Computed values

When the (11-20) surface of rhombohedral LaGaO3 in R-3c (5.5 Å film) is calculated with revPBE+D3(BJ), the conduction band minimum below the vacuum level is 2.52 eV. Measurements on bulk AgCl (Fm-3m) find a smallest direct gap of 5.15 eV (single crystal, direct transition at zone centre). We ran LDA on rock salt AgCl (001) in No. 225 (10.9 Å film) and found that its calculated minimum direct band gap is 2.017 eV. We ran PET-OMat-S (machine-learned potential) on tetragonal NiPd2IrGe2 in No. 115 and found that its volume per atom is 14.9 Å3/atom. We ran r²SCAN on hexagonal AlBaSi in No. 187 and found that its electronic DOS in a window of about ±0.2 eV centered on the Fermi energy is 0.466 states/eV per atom and its mean Fermi velocity ⟨vF⟩ is 4.892 10⁵ m/s.